Computed values

With r2SCAN+rVV10, we obtain for CsCu8 [P-3m1, No. 164] a ρ_calc of 5.63 g/cm^3, an E_hull (compound itself excluded from the hull) of 86 meV per atom, a cohesive energy E_c of 3.67 eV per atom and a D(E_F) of 0.40 per eV per atom.
With r2SCANh, we obtain for Ga15ReN16 [I-43m, No. 217] a ρ_calc of 6.60 g/cm^3 and an E_hull (compound itself excluded from the hull) of 136 meV per atom.
With r²SCAN, we obtain for Li2HgSiO4 [I-42m] a ρ_calc of 5.74 g/cm^3 and a cohesive energy E_c of 4.59 eV per atom.
Calculations on Nb13VAlB30 [P-6m2, No. 187] with r²SCAN yield a ρ_calc of 6.52 g/cm^3, an E_hull (compound itself excluded from the hull) of 31 meV per atom, a cohesive energy E_c of 6.87 eV per atom and a D(E_F) of 0.31 per eV per atom.
Calculations on Tl12Si5O16 [I23, No. 197] with r²SCAN yield a ρ_calc of 6.99 g/cm^3, an E_hull (compound itself excluded from the hull) of 130 meV per atom and a cohesive energy E_c of 4.55 eV per atom.
With r²SCAN, we obtain for BaHfS3 [Pnma, No. 62] a ρ_calc of 5.60 g/cm^3, an E_hull (compound itself excluded from the hull) of -20 meV per atom and a cohesive energy E_c of 5.60 eV per atom.
Calculations on YAgScGaO5 [P31m, No. 157] with r²SCAN yield a ρ_calc of 5.49 g/cm^3, an E_hull (compound itself excluded from the hull) of 45 meV per atom and a cohesive energy E_c of 5.88 eV per atom.
Calculations on Cs5Sc2Te4 [P-3m1, No. 164] with r2SCAN+rVV10 yield a ρ_calc of 3.97 g/cm^3, a cohesive energy E_c of 3.06 eV per atom and a D(E_F) of 0.454 per eV per atom.
Calculations on Mg2RhPt2 [I4/mmm] with GGA-PBEsol yield a ρ_calc of 11.95 g/cm^3 and a D(E_F) of 0.53 per eV per atom.
Measurements on Pr2SiO4Te (β, monoclinic) find a density of 5.981 g/cm³ (single crystal, calculated from X-ray cell). With r²SCAN, we obtain for Pr2SiO4Te [Pbcm, No. 57] a ρ_calc of 6.34 g/cm^3 and an E_hull (compound itself excluded from the hull) of -37 meV per atom.
Calculations on CoNiPt [Imm2, No. 44] with r²SCAN yield a ρ_calc of 13.96 g/cm^3, a cohesive energy E_c of 5.12 eV per atom and a D(E_F) of 0.691 per eV per atom.
With r²SCAN, we obtain for Pd5Au2Hg2Sb [Cmmm, No. 65] a ρ_calc of 14.03 g/cm^3, an E_hull (compound itself excluded from the hull) of 57 meV per atom, a cohesive energy E_c of 3.30 eV per atom and a D(E_F) of 0.42 per eV per atom.